Computed values

[HSE06 hybrid DFT] GeSi3 (P-4m2), I dopant on a Ge site (IGe), an ordered alloy (remark: this method missed its lab check): (+1/0) level relative to the valence band maximum = 0.83 eV, (+1/0) level's depth below the conduction band minimum = 0.10 eV
[r2SCAN meta-GGA] monoclinic HfO2 (P21/c), Cu dopant on a Hf site (CuHf), net spin 2 μB at charge -1 and 1 μB at charge -2, in a metastable form at charge -2 (remark: the spin is unsure; this method missed its lab check): (−1/−2) level relative to the valence band maximum = 1.54 eV, (−1/−2) level's depth below the conduction band minimum = 3.04 eV
[r2SCAN meta-GGA] cubic diamond (C), vacancy–H complex (Vac_C–H_i), in its lowest form at each charge: (+1/0) level relative to the valence band maximum = 0.19 eV, ∂(ε(+1/0) − E_VBM)/∂P = 0 meV/GPa, linear pressure coefficient of E_CBM − ε(+1/0) = 5 meV/GPa
[DD-RSH-CAM + a hydrogenic model with r2SCAN's band mass] rutile GeO2 (P42/mnm), Cl dopant on an O site (ClO) (remark: the host's gap may be too wide; this method missed its lab check): (+1/0) level relative to the valence band maximum = 5.21 eV, (+1/0) level's depth below the conduction band minimum = 0.02 eV